DFT results

## Hf4TiN5 in C2/m, +4.5% shear strain between [010] and [001]
PBEsol results
DOS within ~0.2 eV of EF: 0.348 states/eV per atom
strain energy Es: 14.87 meV per atom
shear stress τ: 9.656 GPa

## Na2Li2OS in R-3m
MACE-MPA-0 (machine-learned potential) results
atomic volume: 17 Å³ per atom

## tetragonal Pb₂HfTiO₆ in P4/mmm, #123
SevenNet-l3i5 (machine-learned potential) results
atomic volume: 14 Å³ per atom

## trigonal CdZnO₂ in P3m1, #156, pressure: 10 GPa
PBEsol results
volumetric strain: -7.175 %